First-principles data

PBEsol on HSE06 geometries predicts that the complex formed by a substitutional La impurity at the Hf site and H in an interstitial position in hafnium dioxide (HfO₂) [No. 29] (charge -1, spin 1/2, about C1 symmetry, nucleus: O with 4 Hf at 2.10 to 2.29 Å and 1 H at 2.22 Å, 2.22 Å from the atom with the most spin) (remark: this charge is never the stable one; the electron may be partly the host's own) has an isotropic hyperfine parameter a for ¹⁷O of -28.0 MHz, a uniaxial hyperfine constant b of the oxygen-17 nucleus (A∥ = a + 2b) of -7.90 MHz, a ¹⁷O CQ of -1.35 MHz and a spin-up minus spin-down electron count in the atom's Voronoi cell of 0.051 electrons.
HSE06 gives Ta in an interstitial position in alpha-aluminium oxide [No. 167] (charge 0, spin 1/2, about C1 symmetry, nucleus: O with 4 Al at 1.85 to 2.09 Å, 3.16 Å from the atom with the most spin) an isotropic hyperfine parameter a for ¹⁷O of -23.6 MHz, a uniaxial hyperfine constant b of the oxygen-17 nucleus (A∥ = a + 2b) of -2.31 MHz, a ¹⁷O CQ of 2.65 MHz, a η_EFG of 0.09, a spin-up minus spin-down electron count in the atom's Voronoi cell of 0.030 electrons and a l = 0 projected spin population in the atom's PAW sphere of 0.003 electrons.
PBEsol on HSE06 geometries gives Y on Zr's site in monoclinic ZrO2 [P21/c] (charge 0, spin 1/2, about C1 symmetry, nucleus: O with 3 Zr at 2.06 to 2.18 Å, 2.68 Å from the atom with the most spin) (remark: a lower, rearranged state exists) an isotropic hyperfine parameter a for ¹⁷O of -6.68 MHz, a uniaxial hyperfine constant b of the oxygen-17 nucleus (A∥ = a + 2b) of -13.8 MHz and a spin-up minus spin-down electron count in the atom's Voronoi cell of 0.090 electrons.